Simulation summary

Within rev-vdW-DF2, the band of the symmetric Ge-H stretch of GeH3 bonded to Si (2 modes per cell) at the reacting site after the step Ge2H6(g) → GeH3* + GeH3* (at the two atoms of one dimer (bare Si and bare Si)) on Si₀.₂₅Ge₀.₇₅(001) slab with 2×1 reconstruction and H passivation of the remaining surface sites (supercell cross-section 2.5 nm²) (remark: the product may have lower forms) is found to have an average bond length for the stretching mode of 1.543 Å. the B(OH) + H channel of gas-phase BH(OH) dissociation was studied in CCSD(T)//ωB97X-D3(BJ) (remark: not checked against measurements), where its bond cleavage energy at 0 K equals 2.26 eV. Within LAK + Boltzmann transport with a constant relaxation time, CaZn₁₁ (I4₁/amd) (r2SCAN-optimized geometry) (remark: the same calculation in r2SCAN missed its lab check on Hall coefficients for a constant mean free path; the mean Hall coefficient's sign depends on the scattering that is assumed) is found to have a normal Hall coefficient at 295 K (low field along a, negative for n-type conduction) of -3.56 ×10⁻¹⁰ m³/C, an ordinary part of the weak-field Hall coefficient at 295 K for H//c (RH < 0 if electron-like) of -0.003 ×10⁻¹⁰ m³/C and a directional mean of the ordinary Hall coefficient for ωcτ ≪ 1 at 295 K (RH < 0 for electrons) of -2.38 ×10⁻¹⁰ m³/C. A C atom (bonded to H and 2 O, and to O of the surface) of intact adsorbed HCOOH on bare monoclinic-phase HfO₂ (1̄11) substrate (surface coverage 0.76 nm⁻²) was studied in PBEsol ΔSCF on r2SCAN+rVV10 geometries (remark: its lab check passed, but had no case like this; at best metastable, as a reacted form is lower), where its C 1s BE (vs. E_vac of the adsorbate-free surface, one-point calibration to experiment) equals 294.22 eV. Within rev-vdW-DF2, SiBr₂ surface species on a Mo₃Si(110) slab with silicon termination (remark: some starts fell apart, so it may be short-lived) is found to have a ΔE_ZPE,ads of 0.04 eV, a q_ads (Bader) of -0.28 e, a work function change upon adsorption at one adsorbate per 1.35 nm² of 0.19 eV and an ω_max of the adsorbate (harmonic) of 449 cm^-1. Within r2SCAN+rVV10, a free-standing (101) slab of polar orthorhombic (Pca21) ZrO₂ with 8 cation layers (polar axis: c, cell: 1x2 (74 Å²), adsorbates: OH⁻ (positive face) and H⁺ (negative face), pairs per cell: 3) (remark: not checked against measurements) is found to have a cation-plane spacing d(1–2), numbered inwards from the face at the positive end of the polarisation of 1.744 Å, a cation-plane spacing d(2–3), numbered inwards from the face at the positive end of the polarisation of 1.776 Å, a cation-plane spacing d(3–4), numbered inwards from the face at the positive end of the polarisation of 1.807 Å, a cation-plane spacing d(4–5), numbered inwards from the face at the positive end of the polarisation of 1.840 Å, a cation-plane spacing d(5–6), numbered inwards from the face at the positive end of the polarisation of 1.788 Å and a cation-plane spacing d(6–7), numbered inwards from the face at the positive end of the polarisation of 1.894 Å. rutile TiO2 with 2 La for Ti and 1 O vacancy in 12 formula units (lowest arrangement found, stress-free, space group P1) was studied in r2SCAN+rVV10 (remark: not checked against measurements; the rutile cell is probably only metastable; the rutile cell is partly reconstructed; the rutile cell can't hold a distortion that may lower it), where its O-projected weight of the valence band edge equals 0.97, its Ti contribution to the conduction band minimum equals 0.94 and its O contribution to the conduction band minimum equals 0.06. A C atom (in C5H8O2; bonded to H and 2 C) of reacted acetylacetone (enol) (inserted into a surface Si-Si bond) on Si(100)(2×1) with 0.5 ML OH and 0.5 ML H paired on each dimer, with OH confined to one side of the row (surface coverage 0.85 nm⁻²) was studied in r2SCAN on r2SCAN+rVV10 geometries (remark: other products may be lower), where its ground-state partial charge on C from Bader analysis equals 0.15 e, its C Bader charge (core-hole state, incl. hole charge) equals -1.24 e and its number of electrons gained by the adsorbate on core-hole formation from Bader analysis, which overestimates the charge transfer equals 0.21. Within DFT (LDA), polar orthorhombic (Pca21) ZrO2 with Si on 3.12% of the cation sites (stress-free, one quasi-random Zr31SiO64 cell, single domain, axis 1 the long one and 3 along the polarization as counted from fluorite) (remark: not checked against measurements) is found to have a piezoelectric strain coefficient d33 of -3.4 pm/V, a piezoelectric strain coefficient d31 of -1.8 pm/V, a piezoelectric strain coefficient d32 of -3.0 pm/V, a piezoelectric strain coefficient d15 of -3.2 pm/V, a piezoelectric strain coefficient d24 of 12.6 pm/V and an effective piezoelectric coefficient d33,f of a clamped film along c of -4.96 pm/V. Within scalar-relativistic ωB97M-V, an isolated pair of neutral He and Ne atoms (lowest electronic state found, head-on collision, by centre-of-mass energy) (remark: the same calculation in r2SCAN missed its lab check on noble gases' repulsion below 80 eV) is found to have a distance of closest approach at 1 eV of 1.545 Å, a distance of closest approach at 3 eV of 1.293 Å, a distance of closest approach at 10 eV of 1.007 Å, a distance of closest approach at 30 eV of 0.715 Å, a distance of closest approach at 100 eV of 0.4139 Å and a distance of closest approach at 300 eV of 0.2607 Å. The reaction Ga* + AlCl3(g) → [1 Al in Ga's place]* + GaCl3(g) at a top Ga atom (originally bonded to 3 O) on unmodified β-Ga₂O₃(010) surface (1.37 nm^2 surface supercell) was studied in r2SCAN+rVV10 (remark: not checked against measurements; the surface is metastable, as it has a lower form), where its reaction energy for the conversion step equals -1.15 eV. Within HSE06 on r2SCAN+rVV10 geometries, polar Pca2₁ Hf₀.₅Zr₀.₅O₂ with cation-site Ta and anion-site N fractions of 3.12% and 1.56% respectively (zero stress, single Zr₁₆Hf₁₅TaO₆₃N SQS, lowest-energy unconstrained switching path found, 32 f.u. reversed) is found to have a calculated electronic band gap (at the transition state) of 5.05 eV. Chlorine interstitial migration in AlNi₃ (Pm3̄m) (P_HCl = P_H₂ = 1 bar, hypothetical dilute solution with compound formation suppressed) was studied in PBEsol + harmonic transition-state theory on rescaled r2SCAN geometries and vibrations (remark: not checked against measurements; run without spin, though r2SCAN would give the crystal moments; the small cell strains the interstitial, raising its energy; the small cell strains the saddle, raising its energy), where its log10 permeability in atoms/(m·s) at 100 °C equals -62.0, its log10 permeability in atoms/(m·s) at 400 °C equals -26.7 and its log10 permeability in atoms/(m·s) at 800 °C equals -10.3. gaseous MoOCl(NH2)⁻ (anion of: amidochlorooxomolybdenum) was studied in ωB97M-V//ωB97X-D3(BJ), where its multiplicity of the most stable spin state equals 2. P on Si's site in 4H-SiC (P63mc) (4H polytype, charge +1, on the Si site with 4 C at 1.88 to 1.89 Å, atom: C with 1 P at 1.82 Å and 3 Si at 1.92 to 1.93 Å, 1.8 Å from the defect) was studied in HSE06 ΔSCF on r2SCAN geometries (remark: such values missed their lab check), where its ΔEB(C 1s) relative to the same site in the perfect lattice equals 1.16 eV and its C 1s core-level shift with respect to the site-averaged pristine bulk value equals 1.13 eV. an isolated pair of neutral Na and As atoms (lowest electronic state found, head-on collision, by centre-of-mass energy) was studied in scalar-relativistic PBE0 (remark: not checked against measurements), where its distance of closest approach at 1 eV equals 1.999 Å, its distance of closest approach at 3 eV equals 1.805 Å, its distance of closest approach at 10 eV equals 1.475 Å, its distance of closest approach at 30 eV equals 1.161 Å, its distance of closest approach at 100 eV equals 0.885 Å and its distance of closest approach at 300 eV equals 0.671 Å. The reaction O-H* + SiMe3(NMe2) → O-SiMe3* + HNMe2 (first ligand exchange) on hydroxylated MgO(111) bearing 13.1 bridging OH groups per nm² (periodic surface cell, 0.91 nm²) was studied in rev-vdW-DF2//r2SCAN+rVV10 (remark: r2SCAN+rVV10 missed its lab check on barriers; a lower path may exist; other bonds change too; the saddle covers only part of the step), where its activation energy from the adsorbed state equals 1.88 eV, its ΔETS with reactants at infinite separation as reference equals 1.37 eV, its activation energy of the reverse reaction starting from the adsorbed products equals 2.56 eV and its energetic span of the reaction path, desorption included (largest rise from any state to a later one) equals 1.88 eV. P₄Zr₇ (C2/m) (r²SCAN geometry, b < c < a setting) was studied in r2SCAN + spin-orbit coupling, where its resistivity-mean free path product ρλ in the constant-λ approximation (from the orientationally averaged conductivity) equals 30.1 ×10⁻¹⁶ Ω m². The hydrogen interstitial complexed with a boron-for-silicon substitution in quartz (O₂Si) (P3₂21) (lowest-energy structure taken separately for each charge) was studied in DFT-HSE06 (remark: not checked against measurements), where its donor level (+/0) above Ev equals 0.07 eV, its pressure coefficient of the (+1/0) transition level relative to the valence band maximum equals 60 meV/GPa and its pressure coefficient of the depth of the (+1/0) charge transition level below the conduction band edge equals 45 meV/GPa. the aqueous cleavage of the Ge-O bond of Ge(OH)2F-OSiH3 (a cluster model of SiGe's oxide) by H2O2 (keeping its O-O bond) (3 further explicit waters, etchant at 1 mol/L, associative path) was studied in LC-ωPBE-D3(BJ)/SMD//B3LYP-D4 (remark: this method missed its lab check), where its G_rel of the reactant complex (RC) at 25 °C, with the infinitely separated reactants set to zero equals 24.0 kJ/mol, its free energy of TS1 (Ge–O formation with H transfer) relative to the isolated reactants at 25 °C equals 37.6 kJ/mol, its ΔG for forming the first intermediate, an adduct, from the separate reactants at 25 °C equals 29.5 kJ/mol, its Gibbs free energy of the second transition state (H transfer) relative to the separated reactants at 25 °C equals 43.8 kJ/mol, its relative Gibbs energy of the adduct INT2 (25 °C, separated reactants as zero) equals 44.5 kJ/mol and its free energy at 25 °C of the third activated complex (cleavage of the Ge-O bond) with the separated reactants taken as zero equals 58.0 kJ/mol. Within r2SCAN+rVV10, the reaction HfCl4 → HfCl3* + Cl* at a full inhibitor layer of butanal (bound by butanal → C4H7O* + ½ H2; 5.9 per nm²) on bare Mo(110) (1.54 nm² cell) (remark: not checked against measurements; a product has no bond to the surface, and might desorb; includes a rearrangement of the surface) is found to have a reaction energy to the adsorbed products, relative to the separated reactants of -0.85 eV. the reaction AlH(Me-amd)* → Al(Me-amd)* + H* on Al/Ir-terminated IrAl(110) (Me-amd: N,N'-dimethylacetamidinate) was studied in r2SCAN+rVV10//rev-vdW-DF2 (remark: this method puts whole depositions too far uphill; a bond is so stretched that an adsorbate may be little more than its pieces), where its energy of reaction with all species adsorbed separately equals 0.00 eV. A Zn atom (neighbours O at 2.07, 2.07, 2.09, 2.11 and 2.22 Å; nearest metal Zn at 2.95 Å; 4.59 Å from the defect) at an O vacancy (charge +1; the missing O was bonded to 3 Ga; nearest metals Ga at 1.9 Å, Ga at 2.1 Å, Ga at 2.4 Å, Ga at 2.8 Å and Zn at 3.1 Å) in amorphous Ga-Zn-O with Ga:Zn = 2:1 was studied in DFT-r2SCAN (remark: a learned potential made the glass; this form is never the stable one in HSE06), where its Ns↑ − Ns↓ in the atom's PAW sphere equals 0.004 electrons, its atomic p spin population (PAW sphere) equals 0.002 electrons and its d-orbital spin population in the atom's PAW sphere equals 0.001 electrons. Interstitial H next to interstitial H in HfZrO4 (Pc) (an ordered alloy, in its lowest form at each charge) was studied in DFT-HSE06 (remark: not checked against measurements), where its relaxation volume in charge state 0 equals 5.1 Å^3, its biaxial strain coefficient of the formation energy, (001) plane, tensile strain positive, charge state q = 0 equals -117 meV/% and its slope of defect formation energy vs. axial tensile strain, uniaxial stress in the [100] direction, q = 0 equals -29 meV/%. Within transition-state theory on PBE0-D3(BJ), the gas-phase reaction WBr6 + H2O → WBr5(OH) + HBr (remark: not checked against measurements; the barrier from the reactants' complex may be much higher) is found to have a base-10 logarithm of the per-molecule reaction rate in s⁻¹ at 200 °C and p(co-reactant) = 100 Pa of -5.4, a base-10 logarithm of the per-molecule reaction rate in s⁻¹ at 300 °C and p(co-reactant) = 100 Pa of -3.9 and a base-10 logarithm of the per-molecule reaction rate in s⁻¹ at 400 °C and p(co-reactant) = 100 Pa of -2.8. polar o-ZrO₂ co-doped on the cation sublattice with Lu (12.5%) and Nb (12.5%) (zero external stress, random alloy modelled by one Zr₂₄Lu₄Nb₄O₆₄ SQS) was studied in DFT-r2SCAN (remark: not checked against measurements), where its average high-frequency dielectric constant ε∞ equals 5.11. substitutional S on the Co sublattice at the Σ5 (310)/[001] STGB in fluorite CoSi₂ (0.89 nm² per solute atom) was studied in DFT-r2SCAN (remark: not checked against measurements; a lower, rearranged form isn't counted; the host has moments that may be an artifact; the fracture surfaces are metastable), where its solute-induced change in the work of separation per solute atom in the Rice-Wang model, solute staying where cleavage leaves it (negative = embrittling) equals -3.20 eV, its change in the Griffith work of interfacial separation due to the solute (solute left at the site where cleavage finds it) equals -0.57 J m⁻² and its ΔE_seg,surf vs substitutional site in bulk CoSi₂, as-cleaved solute position, negative if bound equals -3.68 eV. Within transition-state theory on r2SCAN+rVV10, butylsilane adsorbed on clean (111) surface of copper (simulation cell cross-section 0.88 nm²) is found to have an activation energy for molecular desorption from the Arrhenius equation at 250 °C of 0.99 eV, a base-10 logarithm of the Arrhenius A factor for non-dissociative desorption in s⁻¹ at 250 °C of 18.0, a common logarithm of k_des in s⁻¹ for the molecularly adsorbed species leaving intact at 150 °C of 6.2, a common logarithm of k_des in s⁻¹ for the molecularly adsorbed species leaving intact at 250 °C of 8.5, a common logarithm of k_des in s⁻¹ for the molecularly adsorbed species leaving intact at 350 °C of 10.0 and a common logarithm of k_des in s⁻¹ for the molecularly adsorbed species leaving intact at 450 °C of 11.0. an extra Au atom in amorphous TaN (relaxed from the largest voids, mean over sites) was studied in DFT-r2SCAN (remark: not checked against measurements; a learned potential made the glass), where its formation energy in the Au-rich limit (bulk Au reference) equals 0.84 eV. Within LAK on r2SCAN geometries, an O atom (of a hydroxyl; neighbours Zn at 2.08 Å (which has 4 O), In at 2.18 Å (5 O), In at 2.35 Å (6 O); H at 0.985 Å; 0.99 Å from the defect) at interstitial H (charge +1; as a hydroxyl; nearest metals In at 2.5 Å, In at 2.7 Å, Zn at 2.7 Å, In at 2.9 Å and In at 3.1 Å) in amorphous In-Ga-Zn oxide (In:Ga:Zn = 10:1:1) (remark: such values missed their lab check; a learned potential made the glass) is found to have a C_Q(¹⁷O) of -5.54 MHz and a quadrupolar asymmetry parameter ηQ of 0.41. polar orthorhombic (Pca21) HfO₂ with Sc on 6.25% of the cation sites and compensating vacancies on 1.56% of the O sites (one Hf₃₀Sc₂O₆₃ quasi-random supercell as a single-domain (001) film, equibiaxial strain of -3%, Voigt axes set with 1 on the long axis and 3 on the polarization vector counted from the fluorite structure) was studied in DFT-PBEsol (remark: not checked against measurements), where its effective piezoelectric coefficient d33,f of a clamped film along the film normal equals -0.71 pm/V. the reaction 5 Al(C2H5)3(g) + TiBr4(g) → TiAl(s) + 4 Al(C2H5)2Br(g) + 7/2 C2H4(g) + 7/2 C2H6(g) was studied in ωB97M-V with measured sublimation enthalpies and rev-vdW-DF2's formation energy of the solid (remark: this method missed its lab check), where its ΔH(298 K) of reaction equals -1.48 eV.